Simulation summary

LaCo₆Zn₆ in Immm by DFT-r2SCAN => resistivity times mean free path along worst axis 28.6 ×10⁻¹⁶ Ω m², spin polarisation of current 69 %
LaCo2Al5 in Immm by DFT-r2SCAN => resistivity times mean free path along worst axis 22.6 ×10⁻¹⁶ Ω m²